- BaSn2Bi (Cm): r²SCAN+rVV10 density 7.47 g/cm3, energy relative to the most stable decomposition products 33 meV per atom, cohesive energy per atom 3.47 eV per atom, electronic density of states at the Fermi level N(EF) 0.45 per eV per atom
- BaSnO3 (barium stannate) (R-3): a fit to the RPA's screening (on r²SCAN's bands) inverse screening length μ 1.37 Å⁻¹
- NiSi2 (nickel disilicide) (Fm-3m): r²SCAN elongation of the equilibrium crystal shape 1, flatness of the equilibrium crystal shape 1, ⟨γ⟩_Wulff 1.21 J/m^2, formation energy E_f of 5 nm NPs -0.227 eV per atom, sphericity of the Wulff shape 0.95, contribution of {100} to the surface area of the equilibrium crystal shape (ECS) 1.1 %
- Cs24O48Pr7Sb16Y (P-3m1): r²SCAN E_form -2.10 eV per atom
- Pb7HfSn8Te16 (P1), (101) surface: r²SCAN specific surface energy 0.21 J/m^2
- Ba2Cl6Mg (P2_12_12_1): r²SCAN+rVV10 atomic volume 29.0 Å^3/atom
- Mg4AuHg3 (P4/mmm), (110) surface: r²SCAN E_vac − EF 4.02 eV
- YGa3 (P63/mmc): r²SCAN+rVV10 magnetic moment 0.00 μB per atom